Calculated properties

According to DFT-HSE06, Cd incorporated on the Zn sublattice (Cd_Zn) in defect chalcopyrite zinc aluminum telluride (1/5 substitution) has a lattice constant a of 6.071 Å, a lattice constant c of 11.88 Å, a mean distance from the doped site to its 4 nearest neighbours of 2.826 Å and a change in volume per atom of 1.220 %. According to DFT-r2SCAN, neutral antisite Mg on the Sr sublattice (Mg_Sr) in strontium magnesium phosphide (Sr3MgP) (No. 221) (periodic cell with 40 atoms) has a density of states within about 0.4 eV of the Fermi level of 0.796 states/eV per atom. According to DFT-r2SCAN, Ca4MnCu5Ni2As8 (I-42m) has a density of states within about 0.4 eV of the Fermi level of 0.354 states/eV per atom, a spin polarisation near the Fermi level of 30.17 %, a largest spin moment on one atom of 3.636 μB and an energy of mixing from Ca2Cu3NiAs4 and Ca2Mn3NiAs4 in the P-4m2 structure of -21.16 meV/atom. At the vdW-DF3-opt1 level, a (100)-oriented CaRuAsF surface (No. 129) (8.1 Å thick) shows a work function of 4.0 eV.